Formula	Case	Method	Remark	Result
dissociation of adsorbed CHCHCHCHC to adsorbed CHCHC and C2H2 on Si-terminated HfSi(210) (lattice constants b < c < a)	-	harmonic transition-state theory on optB88-vdW//rev-vdW-DF2	the same calculation in rev-vdW-DF2 missed its lab check on barriers; a much lower path may exist	log10 of the forward rate constant in s⁻¹ (200 °C) -4.4; log10 of the forward rate constant in s⁻¹ (300 °C) -1.4; log10 of the forward rate constant in s⁻¹ (400 °C) 0.7; log10 of the backward rate constant in s⁻¹ (300 °C, per site at unit coverages) 1.3
the reaction Ru(Me-amd)2(CO)2* → Ru(CH3NC(CH3)NCH2)(Me-amd)(CO)2* + H* on Ru(0001) precovered with 5.7 CO per nm²	1.59 nm² cell, Me-amd: N,N'-dimethylacetamidinate	harmonic transition-state theory on optB88-vdW//rev-vdW-DF2	the same calculation in rev-vdW-DF2 missed its lab check on clean surfaces' barriers; may be too fast, as any rise to the separated fragments isn't counted	log10 of the forward rate constant in s⁻¹ (200 °C) 7.3; log10 of the forward rate constant in s⁻¹ (300 °C) 8.3; log10 of the forward rate constant in s⁻¹ (400 °C) 9.0; log10 of the reaction probability per collision from the gas (300 °C, if the layer doesn't block it) 0.0
Rh(CH2CHCH2)* dissociation to Rh(CH2CHCH)* + H* at the (100) surface of rhodium	-	harmonic transition-state theory on optB88-vdW//rev-vdW-DF2	the same calculation in rev-vdW-DF2 missed its lab check on barriers	log10 of the forward rate constant in s⁻¹ (200 °C) 9.3; log10 of the forward rate constant in s⁻¹ (300 °C) 9.9; log10 of the forward rate constant in s⁻¹ (400 °C) 10.4; log10 of the backward rate constant in s⁻¹ (300 °C, per site at unit coverages) 8.6
RuH2(PF3)4* → RuH(PF3)4* + H* step on Al-terminated RuAl(100) at a C2H5 precoverage of 4.3 nm⁻²	1.61 nm² cell	harmonic transition-state theory on RPBE//rev-vdW-DF2	an adsorbed state may be short-lived; only a state on top of the layer, and a chemisorbed one may have been missed; the program warned about an electronic state; may be too fast, as any rise to the separated fragments isn't counted; the reactant is unbound in this method, so this means little	log10 of the forward rate constant in s⁻¹ (200 °C) -18.3; log10 of the forward rate constant in s⁻¹ (300 °C) -12.9; log10 of the forward rate constant in s⁻¹ (400 °C) -9.1